compound & system & theory & remark & lower limit of log10 of the uptake rate on Cu(111) over that on SiO2 (150 °C) & lower limit of log10 of the uptake rate on Cu(111) over that on SiO2 (250 °C) & lower limit of log10 of the uptake rate on Cu(111) over that on SiO2 (350 °C) & upper limit of log10 of the uptake rate on Cu(111) over that on SiO2 (150 °C) & upper limit of log10 of the uptake rate on Cu(111) over that on SiO2 (250 °C) \\
\hline
bare Cu(111) versus amorphous SiO2 with 4.1 OH per nm² & initial uptake of bis(cyclopentadienyl)dimethylhafnium with no inhibitor, precursor at 10 Pa & transition-state theory on rev-vdW-DF2//r²SCAN+rVV10 (no better than guessing on published processes) & this method missed its lab check on sticking probabilities; first steps on ideal surfaces, not a film's selectivity; one patch of a glass that a learned potential made; the limits are for a further step that takes 1 s or no time; the slab has a lower form; this approach missed its lab check on selectivity; uptake on Cu(111) may be too high & -10.5 & -9.3 & -8.2 & -6.8 & -6.6 \\